{"formula": "Fe9Zn2Cd", "sg": "Cmmm", "xc": "PET-OMat-S (machine-learned potential)", "E_form [eV atom⁻¹]": 0.14}